Calculated properties

elemental silicon-I, substitutional Bi dopant paired with the F interstitial, charge 0, atom: Bi with 4 Si at 2.62 to 2.75 Å, part of the defect by PBEsol ΔSCF on r2SCAN geometries (remark: such values missed their lab check, which had only other elements; one k-point can split like atoms by about 0.3 eV; the frozen core may make Bi's shifts too large) -> core-level Bi 4f binding-energy shift (relative to Bi on Si's site at charge +1) -0.58 eV